Calculated properties

Y3Au2Ga (P4/mmm), +0.75% uniaxial strain along [100] by HSE06 hybrid DFT -> density of states N(E) averaged over approximately E$_{F}$ ± 0.2 eV 0.437 states/eV per atom, strain-induced change in total energy 0.368 meV/atom, uniaxial stress (tension positive) 0.622 GPa
ScRuCo$_{2}$C (No. 123), ε$_{biax}$ = +2% in the (001) plane, all other strains zero by TASK -> density of states N(E) averaged over approximately E$_{F}$ ± 0.2 eV 0.386 states/eV per atom, spin polarisation near the Fermi level -15.94 %, maximum spin magnetic moment on a single atom 1.143 μB